r²SCAN with spin–orbit coupling run on MgGeF6 (space group #148), electron carriers finished: maximum PF/τ at 300 K = 3.3 ×10¹⁰ W/(m K² s), maximum PF/τ at 600 K = 9.2 ×10¹⁰ W/(m K² s), maximum PF/τ at 900 K = 16 ×10¹⁰ W/(m K² s)
r²SCAN run on LaYS3 (space group #62), at 600 kelvin finished: lattice thermal conductivity = 1.4 W/mK, lattice thermal conductivity κl in the absence of isotopic disorder = 1.4 W/mK, lattice thermal conductivity κL for 100 nm grains = 1.2 W/mK, phonon thermal diffusivity Dph = 0.79 mm²/s, constant-volume volumetric heat capacity ρc_v = 1.73 MJ/(m³ K), heat-capacity-weighted anharmonic linewidth (% of frequency) = 4.8
r²SCAN+rVV10 run on Ba3YInS6 (space group #167) finished: root-mean-square displacement of Ba along one axis at 298 K = 0.098 Å, root-mean-square displacement of Y along one axis at 298 K = 0.087 Å, root-mean-square displacement of In along one axis at 298 K = 0.087 Å, root-mean-square displacement of S along one axis at 298 K = 0.097 Å
r²SCAN run on Y(SeO4)F (space group #12) finished: rms displacement of Y along the a axis at 298 K = 0.078 Å, b-axis RMS displacement of Y at 298 K = 0.094 Å, rms displacement of Y along c at 298 K = 0.080 Å, rms displacement of Se along the a axis at 298 K = 0.076 Å, b-axis RMS displacement of Se at 298 K = 0.100 Å, rms displacement of Se along c at 298 K = 0.069 Å
r²SCAN run on Tm2Sn2O7 (space group #227) finished: formation energy per atom = -2.88 eV/atom
r²SCAN run on Pb3O4 (space group Pbam) finished: rms displacement of Pb along the a axis at 298 K = 0.139 Å, b-axis RMS displacement of Pb at 298 K = 0.088 Å, rms displacement of Pb along c at 298 K = 0.090 Å, rms displacement of O along the a axis at 298 K = 0.110 Å, b-axis RMS displacement of O at 298 K = 0.099 Å, rms displacement of O along c at 298 K = 0.096 Å
HSE06 with spin–orbit coupling run on Zr3SiO8 (space group #121), hole transport finished: S (900 K, doping 1e+18 cm⁻³) = 852 μV K⁻¹, S (900 K, doping 1e+19 cm⁻³) = 654 μV K⁻¹, S (900 K, doping 1e+20 cm⁻³) = 456 μV K⁻¹, S (900 K, doping 1e+21 cm⁻³) = 258 μV K⁻¹
r²SCAN with spin–orbit coupling run on La2ZnPtO6 (space group P21/c), holes finished: maximum PF/τ at 300 K = 5.1 ×10¹⁰ W/(m K² s), maximum PF/τ at 600 K = 8.1 ×10¹⁰ W/(m K² s), maximum PF/τ at 900 K = 7.9 ×10¹⁰ W/(m K² s)
r²SCAN with spin–orbit coupling run on SrCd2P2 (space group P-3m1), electrons finished: (S²σ/τ)_max at T = 300 K subject to abs(S) ≥ 100 μV/K = 7.4 ×10¹⁰ W/(m K² s), (S²σ/τ)_max at T = 600 K subject to abs(S) ≥ 100 μV/K = 23 ×10¹⁰ W/(m K² s)
r²SCAN run on CsSbClF3 (space group #121) finished: frequency of the strongest Raman-active phonon = 552 cm-1, percent area of the most intense Raman band = 24, scattering efficiency of the strongest Raman line = 100 ×10⁻⁹ per cm per sr, differential Raman cross section per unit volume summed over all lines = 420 ×10⁻⁹ per cm per sr, average ion-clamped dielectric constant = 2.74
r²SCAN+rVV10 run on Pb3O(BO3)F (space group Pbcm) (remark: without LO-TO splitting) finished: highest-frequency Γ mode without LO–TO splitting = 1277 cm-1
r²SCAN run on YCuSc4S8 (space group #160) finished: highest longitudinal-optic (LO) polar mode frequency = 398 cm-1
r²SCAN run on NaErO2 (space group #15), at 600 kelvin finished: 3rd-order/2nd-order force ratio in percent for thermal displacements with classical statistics = 22, percentage of the inverse lifetime of heat-carrying phonons due to four-phonon collisions = 19, Wigner coherence term as a percentage of total κL = 19
r²SCAN and r²SCAN+rVV10 run on InPSe3S (space group P1) (remark: signs depend on the cell's orientation) finished: 52 component of the linear electro-optic tensor r = 6.04 pm/V, 41 component of the linear electro-optic tensor r = 5.83 pm/V, 51 component of the linear electro-optic tensor r = -5.27 pm/V, 63 component of the linear electro-optic tensor r = 5.05 pm/V, 13 component of the linear electro-optic tensor r = -4.90 pm/V, 23 component of the linear electro-optic tensor r = 4.63 pm/V
r²SCAN+rVV10 and r²SCAN run on In3AsSe2S (space group Pmn21) finished: largest thickness-shear coupling k² = 4.4 %, largest effective e31 of a substrate-clamped film = 0.26 C m⁻², largest energy harvesting figure of merit e31,f²/ε = 0.74 GPa
r²SCAN+rVV10 run on BaZnMnTe3 (space group #63), at 300 kelvin finished: lattice thermal conductivity = 0.86 W/mK, lattice thermal conductivity κl in the absence of isotopic disorder = 0.87 W/mK, lattice thermal conductivity κL for 100 nm grains = 0.74 W/mK, phonon thermal diffusivity Dph = 0.64 mm²/s, constant-volume volumetric heat capacity ρc_v = 1.35 MJ/(m³ K), heat-capacity-weighted anharmonic linewidth (% of frequency) = 4.8
HSE06 with spin–orbit coupling run on α-LiAlH4 (space group P21/c), electrons finished: maximum PF/τ at 300 K = 13 ×10¹⁰ W/(m K² s), maximum PF/τ at 600 K = 37 ×10¹⁰ W/(m K² s), maximum PF/τ at 900 K = 62 ×10¹⁰ W/(m K² s)
r²SCAN run on ThIrGa (space group #189) finished: rms displacement of Th along c at 298 K = 0.073 Å, rms thermal displacement of Th atoms normal to the c axis at 298 K = 0.073 Å, rms displacement of Ir along c at 298 K = 0.071 Å, rms thermal displacement of Ir atoms normal to the c axis at 298 K = 0.086 Å, rms displacement of Ga along c at 298 K = 0.075 Å, rms thermal displacement of Ga atoms normal to the c axis at 298 K = 0.086 Å
r²SCAN run on KSbClF3 (space group #61) finished: highest longitudinal-optic (LO) polar mode frequency = 575 cm-1
r²SCAN run on KSrBe2(BO3)2F (space group P63/m) (remark: without LO-TO splitting) finished: highest-frequency Γ mode without LO–TO splitting = 1270 cm-1
r²SCAN with spin–orbit coupling run on MgZrN2 (space group #62), electron carriers finished: S (300 K, doping 1e+18 cm⁻³) = -504 μV K⁻¹, S (300 K, doping 1e+19 cm⁻³) = -308 μV K⁻¹, S (300 K, doping 1e+20 cm⁻³) = -128 μV K⁻¹, S (300 K, doping 1e+21 cm⁻³) = -32 μV K⁻¹
HSE06 with spin–orbit coupling run on K5Te3 (space group #87), hole transport (remark: The holes are so heavy that they may hop rather than move in bands, which the calculation assumes) finished: S (900 K, doping 1e+18 cm⁻³) = -435 μV K⁻¹, S (900 K, doping 1e+19 cm⁻³) = -432 μV K⁻¹, S (900 K, doping 1e+20 cm⁻³) = 219 μV K⁻¹, S (900 K, doping 1e+21 cm⁻³) = 181 μV K⁻¹
r²SCAN run on BaLa2O4 (space group #227) finished: root-mean-square displacement of Ba along one axis at 298 K = 0.094 Å, root-mean-square displacement of La along one axis at 298 K = 0.082 Å, root-mean-square displacement of O along one axis at 298 K = 0.100 Å
r²SCAN run on Ruddlesden-Popper Ca4Ti3O10, XPS O 1s signal, reference: IrO2, in space group 136 finished: core-level binding energy referenced to the VBM = 527.46 eV, core-level binding energy shift = -2.54 eV, initial-state CLS = -3.80 eV, final-state contribution to the CLS = 1.26 eV